Calculated properties

α-hexalithium uranate | LDA | average high-frequency dielectric constant 3.188 | n_∞ (orientational average) 1.785 | linear birefringence (e-ray index minus o-ray index) -0.067
Si₃Ge₅ (space group R3m, No. 160), +1.5% (0001) biaxial strain | r²SCAN+rVV10 | calculated energy gap 0.5 eV
BaNaAlF₆ (space group P312, No. 149), pressure: 1.5 GPa | GW (G₀W₀@HSE06) | calculated E_g (direct) 11.39 eV
WTiSiC₃ (space group P3m1, No. 156) | WC | DOS within ~0.2 eV of E_F 0.380 states/eV per atom